Calculations on triclinic Pr₂SiO₄CN₂ (space group P-1, No. 2) with r2SCAN yield a N a-axis RMS displacement at 298 K of 0.082 Å, a b-axis RMS displacement of N at 298 K of 0.097 Å and a u_rms,∥c(N, 298 K) of 0.145 Å. Calculations on hole transport in monoclinic DyO₂H₂Cl (space group P2₁/m, No. 11) with r²SCAN + SOC yield a Seebeck coefficient at 600 K and a carrier concentration of 1e+18 cm⁻³ of 700 uV/K, a Seebeck coefficient at 600 K and a carrier concentration of 1e+19 cm⁻³ of 502 uV/K, a Seebeck coefficient at 600 K and a carrier concentration of 1e+20 cm⁻³ of 309 uV/K and a Seebeck coefficient at 600 K and a carrier concentration of 1e+21 cm⁻³ of 147 uV/K.